Within r2SCAN+rVV10, the band of the O-H stretch of weakly hydrogen-bonded OH bonded to Si (mixed with the O-H stretch of OH bonded to Si; one mode per cell) at the reacting site after the step B-O-H* + HfCl4 → B-O-HfCl3* + HCl (earlier: BCl3 binds at O-H and loses Cl as HCl, then H2O replaces the grafted group's Cl with OH, releasing HCl (twice)) on low-cristobalite SiO₂(101) (single-silanol coverage: 4.9 nm⁻²) (cell area 1.6 nm²) (remark: such values missed their lab check in r2SCAN+rVV10; the product may have lower forms) is found to have a harmonic vibrational frequency of 3771 cm^-1 and a harmonic freq. (deuterated, H → D) of 2747 cm^-1.